Measurements on Ag3SbS3 (R3c) find a formation enthalpy of -141 kJ/mol (298 K, EMF). When Ag3SbS3 (space group R3) is calculated with r²SCAN+rVV10, the enthalpy of formation is -0.01 eV per atom.

We ran DFT (r2SCAN) on RbCuCd(CN)4 (space group I-4m2) and found that its enthalpy of formation is 0.26 eV per atom.

We ran DFT (r2SCAN) on the strontium vanadium nitride SrVN$_2$ (space group P4/nmm) and found that its enthalpy of formation is -1.26 eV per atom.

We ran DFT-PBE on layered antiperovskite Br$_3$Li$_7$O$_2$ (space group I4/mmm) and found that its enthalpy of formation is -1.60 eV per atom.

When Fe3InTe3 (space group C2/m) is calculated with DFT (r2SCAN), the enthalpy of formation is -0.11 eV per atom.

We ran DFT (r2SCAN) on the potassium tungsten molybdenum oxide K$_3$W$_2$Mo$_2$O$_{12}$ (space group P4/mmm) and found that its enthalpy of formation is -2.28 eV per atom.

We ran DFT (r2SCAN) on Sc3Ir2 (space group R-3) and found that its enthalpy of formation is -0.88 eV per atom.

When Sr2NbN3 (space group Cmc21) is calculated with DFT (r2SCAN), the enthalpy of formation is -1.29 eV per atom.

We ran DFT (r2SCAN) on the titanium copper phosphide Ti$_2$CuP (space group P2$_1$/m) and found that its enthalpy of formation is -0.77 eV per atom.

When Zr5HgZn4 (space group R-3m) is calculated with DFT (r2SCAN), the enthalpy of formation is -0.28 eV per atom.

When the lithium magnesium gallium oxide LiMg$_4$GaO$_6$ (space group C2/m) is calculated with hybrid DFT (HSE06), the enthalpy of formation is -2.55 eV per atom.

When LuAsTe (space group P4/nmm) is calculated with r²SCAN+rVV10, the enthalpy of formation is -1.23 eV per atom.

We ran r²SCAN+rVV10 on F$_2$Hf$_3$O$_6$Sr (space group P2/c) and found that its enthalpy of formation is -3.87 eV per atom.

When the sodium bismuth hafnium oxide NaBiHf$_2$O$_6$ (space group Pmc2$_1$) is calculated with DFT (r2SCAN), the enthalpy of formation is -2.88 eV per atom.

When the Ce-Mn-Fe compound Ce$_2$Mn$_2$Fe$_{15}$ (space group R$\bar{3}$m) is calculated with DFT-PBE, the enthalpy of formation is 0.02 eV per atom.

When B$_2$EuO$_6$Si (space group P1) is calculated with DFT (r2SCAN), the enthalpy of formation is -2.88 eV per atom.

When the Zr-Co-Be compound Zr$_2$Co$_3$Be (space group R$\bar{3}$m) is calculated with DFT (r2SCAN), the enthalpy of formation is -0.21 eV per atom.

When LaSbSe (space group P2$_1$/m) (NM calculation) is calculated with DFT (r2SCAN), the enthalpy of formation is -1.75 eV per atom.

When fergusonite YNbO4 (space group C2/c) is calculated with r²SCAN+rVV10, the enthalpy of formation is -3.52 eV per atom.

We ran DFT (r2SCAN) on KGeH$_3$ (germylpotassium) (space group R3m) and found that its enthalpy of formation is -0.16 eV per atom.

When the sodium manganese oxide NaMn$_2$O$_4$ (space group R3m) is calculated with DFT-PBE, the enthalpy of formation is -1.73 eV per atom.

When BaZr(BO$_3$)$_2$ (barium zirconium borate) (space group P6$_3$/m) is calculated with r²SCAN+rVV10, the enthalpy of formation is -3.21 eV per atom.

We ran r²SCAN+U on the iron oxide Fe$_5$O$_6$ (space group C2/m) and found that its enthalpy of formation is -1.50 eV per atom.

When the La-Ag-In compound La$_2$AgIn (space group P4/mmm) is calculated with DFT (r2SCAN), the enthalpy of formation is -0.45 eV per atom.